DFT results

compound; symmetry; case; method; result
SbNbO4; Cmmm; external pressure of 4 GPa; GGA-PBEsol; "longest distance from Nb to its first shell of neighbours 2.036 Å; change in volume -2.482 %"
KCu2NbSe4; Ama2; -2.4% biaxial strain in the (001) plane; GGA-PBE; "longest distance from Nb to its first shell of neighbours 2.473 Å; strain normal to the (001) plane 0.746 %"
K3TaNb2O9; Cmmm; +0.8% biaxial strain in the (001) plane; GGA-PBEsol; "longest distance from Nb to its first shell of neighbours 2.010 Å; strain normal to the (001) plane -0.272 %"
TiNbSiGe; Pmm2; -; r²SCAN; longest distance from Nb to its first shell of neighbours 3.146 Å
Ti5NbN6; C2/m; (001) biaxial strain, ε = +1.5%; GGA-PBEsol; "longest distance from Nb to its first shell of neighbours 2.190 Å; strain normal to the (001) plane -0.873 %"
TaNbSb2O10; Pm; (001) biaxial strain, ε = -1.2%; GGA-PBEsol; "longest distance from Nb to its first shell of neighbours 2.193 Å; strain normal to the (001) plane 0.575 %"
NbPt3S6Se2; P2/m; (100) biaxial strain, ε = -1%; PBE+D3(BJ); "longest distance from Nb to its first shell of neighbours 2.482 Å; strain normal to the (100) plane 1.322 %"
TaNbAsP; Imm2; +0.75% biaxial strain in the (001) plane; r²SCAN; "longest distance from Nb to its first shell of neighbours 2.622 Å; strain normal to the (001) plane -0.683 %"
Pb2SbNbO6; Amm2; -1.2% biaxial strain in the (001) plane; GGA-PBEsol; "longest distance from Nb to its first shell of neighbours 1.909 Å; strain normal to the (001) plane 4.980 %"
TaNb3VN5; Cm; -3.6% biaxial strain in the (001) plane; r²SCAN; "longest distance from Nb to its first shell of neighbours 2.317 Å; strain normal to the (001) plane 2.334 %"
ZrTaNb4N6; C2/m; at 7.5 GPa; r²SCAN; "longest distance from Nb to its first shell of neighbours 2.351 Å; change in volume -2.333 %"
diniobium pentoxide (Nb2O5); Pmmn; -1% strain applied along the [001] axis; GGA-PBEsol; "longest distance from Nb to its first shell of neighbours 2.196 Å; mean transverse strain 0.161 %"
NbPtS4; P2/m; external pressure of 2 GPa; PBE+D3(BJ); "longest distance from Nb to its first shell of neighbours 2.478 Å; change in volume -4.281 %"
TaNbO4; P21/c; +2.4% biaxial strain in the (100) plane; r²SCAN; "longest distance from Nb to its first shell of neighbours 2.116 Å; strain normal to the (100) plane -2.279 %"
TaNbP2; Pc; (001) biaxial strain, ε = -0.75%; GGA-PBEsol; "longest distance from Nb to its first shell of neighbours 2.514 Å; strain normal to the (001) plane 0.657 %"
TaNb3P4; C2; (001) biaxial strain, ε = -1.5%; GGA-PBEsol; "longest distance from Nb to its first shell of neighbours 2.532 Å; strain normal to the (001) plane 0.654 %"